DFT results

We ran r²SCAN+D3(BJ)-ATM on SnZnMg₃SiO₈ (R3m) and found that its static dielectric constant is 10. We ran DFT-PBEsol on InGa3S4 (Pm) and found that its static dielectric constant is 15. We ran DFT-PBEsol on CuAu-ordered In₀.₅Ga₀.₅P (P4̄m2) (remark: doubtful) and found that its static dielectric constant is 14. We ran DFT-r2SCAN on ordered ZnTe₀.₅Se₀.₅ (P4̄m2) and found that its static dielectric constant is 10.